Calculated properties

Formula, Case, Theory, Remark, Result
"Ge(110), with one H on each top Ge atom", "etch step (*Ge)(*GeH)2Ge• + NF3(g) → (*Ge)(*GeH)2GeF + NF2(g) (the dangling bond taking F from NF3), 1.36 nm² cell", HSE06-D3(BJ)//r2SCAN+rVV10, "its k-points omit Γ, so the gap may be too wide", "E_LUMO of the reacted slab (E_vac = 0, any gas product removed) -2.89 eV"
"hydroxylated α-cristobalite SiO2(101) (single silanols, 4.9 OH/nm²)", "reaction O-WF5* + glycol → O-WF4(OCH2CH2OH)* + HF (co-reactant's ligand exchange; following O-H* + WF6 → O-WF5* + HF; the grafted W is bonded to one O of the surface), slab area 1.63 nm² per cell", HSE06-D3(BJ)//r2SCAN+rVV10, -, "post-reaction slab LUMO (vs. vacuum, any volatile product removed) -3.85 eV"
hydroxylated α-Al2O3(0001) slab carrying 15.3 bridging OH groups per square nanometre, "reaction O-H* + O-Zn(OH)* → (O)2Zn* + H2O (condensation; following O-H* + ZnMe2 → O-ZnMe* + CH4 and then O-ZnMe* + H2O → O-Zn(OH)* + CH4; the grafted Zn is bonded to one O and two OH of the surface), slab area 1.37 nm² per cell", HSE06-D3(BJ)//r2SCAN+rVV10, -, "post-reaction slab LUMO (vs. vacuum, any volatile product removed) -2.75 eV"
"otherwise H-covered Si(001)-2×1, with its top layer of Ge", "reaction Ga(C2H5)2* → GaH(C2H5)* + C2H4(g) (β-hydride elimination; the group's β H atom goes to the Ga atom that bore the alkyl) at the two atoms of one dimer (Ge-Ga(C2H5)2 and Ge-H), 2.36 nm² cell", r2SCAN+rVV10, "its k-points omit Γ, so the gap may be too wide", "post-reaction slab LUMO (vs. vacuum, any volatile product removed) -3.17 eV"
hydrogen-terminated 4H-SiC(000-1) with one C-H bond per top-layer C atom, "etch step (*Si)3CH + HCl(g) → (*Si)3CCl + H2(g) (HCl replacing H), supercell cross-section 0.98 nm²", HSE06-D3(BJ)//r2SCAN+rVV10, on the hexagonally stacked one of this polytype's two terraces, "E_LUMO of the reacted slab (E_vac = 0, any gas product removed) -1.49 eV"